Computed values

hexagonal Hf2In3B2 (space group P-6m2) by r2SCAN => formation energy -0.48 eV/atom
(211)-oriented tetragonal SrNdAlGeO6 surface (space group P42/m) by r2SCAN => surface energy 1.50 J/m2
monoclinic Ba2Te3Se3 (space group Cm) by HSE06 => calculated band gap 1.71 eV
triclinic Tl4ZrS4 (space group P-1) by r2SCAN+rVV10 => net magnetic moment 0.00 μB/atom
orthorhombic RbCl·H2O (space group Pmm2) by r2SCAN+rVV10 => formation energy -1.52 eV/atom
monoclinic NaGa3O5 (space group C2/m), H interstitial by r2SCAN, against HSE06's band edges => defect's donor level, below the conduction-band bottom 0.71 eV, defect's acceptor level, above the valence-band top 3.48 eV, defect's deepest level, from the nearer band edge 0.71 eV, formation energy of interstitial H⁺ at the valence-band top, from H2 gas -1.32 eV
Nd8O9Se3 (space group P21/m) by r2SCAN => bulk modulus 84 GPa
monoclinic Nb5S8 (space group C2/m) by r2SCAN+rVV10 => shear modulus 39 GPa, Young's modulus 97 GPa
triclinic As15Te2S16Br15 (space group P1) by HSE06+D3 => volume 24.8 Å³/atom
Y7Ir6 (space group I4/mmm), no spin by r2SCAN => calculated band gap 0.00 eV
monoclinic Mg2CdBe2Te5 (space group P21) by r2SCAN+rVV10 => density 4.73 g/cm³, energy above competing phases 29 meV/atom, cohesive energy 3.20 eV/atom
orthorhombic Zn3BeS4 (space group Pmn21) by HSE06 => calculated band gap 4.09 eV
La16TbIr15O48 (space group P1), (100) surface by r2SCAN (remark: may be polar) => surface energy 1.33 J/m2
CsCu5AuP2 (space group P4/nmm) by r2SCAN => shear modulus 20 GPa, Young's modulus 54 GPa
cubic LaPtSb (space group F-43m) by r2SCAN => density 9.47 g/cm³, energy above competing phases 43 meV/atom, cohesive energy 5.35 eV/atom
(10-11)-oriented hexagonal Y3ZrTiSn3 surface (space group P-6c2) by r2SCAN => surface energy 1.33 J/m2
(11-20)-oriented hexagonal Co5Ni surface (space group P-62m) by r2SCAN => surface energy 2.40 J/m2
LiBiO3 (space group Pnna), (010) surface by r2SCAN (remark: perhaps lowered by a distortion) => surface energy 1.01 J/m2
cubic Li3GdN2 (space group Ia-3) by HSE06 => calculated least direct gap 3.27 eV, calculated band gap with spin-orbit coupling 3.01 eV
monoclinic In2Se5 (space group Cc) by r2SCAN+rVV10 => net magnetic moment 0.00 μB/atom
trigonal NiIr2O6 (space group P321) by r2SCAN => volume 9.9 Å³/atom
MgAl4As4Te (space group P21), carriers: holes by HSE06 => hole mass in HSE06, in the lightest direction 0.36 mₑ, hole mass in HSE06, in the heaviest direction 1.10 mₑ, assured density-of-states mass of the holes in HSE06 0.58 mₑ, complexity factor of the holes in HSE06 0.9, assured complexity factor of the holes in HSE06 0.9, least vertical distance from the holes' band to the next, near its edge, in HSE06 0.05 eV
CsZr14Ga4Sn2Si8 (space group Immm) by r2SCAN => volume 20.2 Å³/atom
Bi4Ge6O17Se (space group P1) by r2SCANh => calculated band gap 4.04 eV
MgZnMo4O8 (space group F-43m) by r2SCAN+U => volume 12.1 Å³/atom
orthorhombic PbLa2ZrO7 (space group Imma) by r2SCAN => net magnetic moment 0.00 μB/atom
(100)-oriented monoclinic TiNb2Co2NiSi3 surface (space group P21/c), spin-paired calculation by r2SCAN => work function 4.58 eV
TaMo5HTe6Se2 (space group P31) by r2SCAN => volume 24.2 Å³/atom
hexagonal HfTi7 (space group P-6m2) by r2SCAN => formation energy 0.03 eV/atom
Hf16C15 (space group R-3m) by r2SCAN => density 12.60 g/cm³, energy above competing phases 4 meV/atom, cohesive energy 8.03 eV/atom, states at Fermi level 0.16 per eV per atom
triclinic PdPtHg2Bi2 (space group P-1) by r2SCAN+rVV10 => density 13.62 g/cm³, energy above competing phases 66 meV/atom, cohesive energy 3.02 eV/atom, states at Fermi level 0.33 per eV per atom
hexagonal NiPt3 (space group P63/mmc) by r2SCAN (remark: the magnetic order is undecided) => net magnetic moment 0.45 μB/atom